First-principles data

## o-hafnium(IV) oxide in Pca21, No. 29, defect pair of a La substitutional on Hf and a Ta substitutional on Hf, charge -1, spin 1/2, about C1 symmetry, nucleus: Hf with 7 O at 2.04 to 2.24 Å, 3.51 Å from the atom with the most spin
DD-PBE0 on HSE06 geometries results
remark: hardly checked against measurements for such a metal; the electron may be partly the host's own; the isotropic part lacks core polarization
Hf-177 isotropic HFCC: 19.2 MHz
axial part (A∥ − A_iso)/2 of the ¹⁷⁷Hf hyperfine tensor: 0.72 MHz